DFT results

When the reaction O-H* + MoO2Cl2 → O-MoO2Cl* + HCl at a full inhibitor layer of HCOOH (bound by HCOOH + OH* → CHO2* + H2O; 4.1 per nm²), less one molecule per cell, on amorphous SiO2 surface with an OH density of 4.1 nm⁻² (cell footprint 1.45 nm², gas pressure set to 10 Pa) is calculated with transition-state theory on HSE06-D3(BJ)//r²SCAN+rVV10 (remark: not checked against measurements; one patch of a glass that a learned potential made; the slab has a lower form; with estimated vibrations), the Arrhenius activation energy of the surface reaction starting from the adsorbed state at 400 °C is 1.50 eV, the common logarithm of the forward reaction rate coefficient (per second, from the adsorbed state) at 400 °C is 2.0, the log10 of the back-reaction rate constant in s⁻¹ at 400 °C is 8.7, the Arrhenius desorption energy E_des of the gaseous product, T = 400 °C is 0.42 eV, the log10 of the desorption rate constant of the gaseous product in s⁻¹ at 400 °C is 12.6 and the lg of the reactive collision probability at the surface at 400 °C is -7.7.

When the reaction N-H* + AlCl3 → N-AlCl2* + HCl on a-Si3N4 with 4.3 NH2/nm² and 4.3 NH/nm² (cell footprint 1.16 nm², gas pressure set to 10 Pa) is calculated with transition-state theory on optB88-vdW//r²SCAN+rVV10 (remark: r2SCAN+rVV10 missed its lab check on sticking probabilities; its edge-sharing tetrahedra may be unusually reactive; one patch of a glass that a learned potential made; the slab has a lower form), the Arrhenius activation energy of the surface reaction starting from the adsorbed state at 250 °C is 1.05 eV, the common logarithm of the forward reaction rate coefficient (per second, from the adsorbed state) at 250 °C is 2.3 and the lg of the reactive collision probability at the surface at 250 °C is 0.0.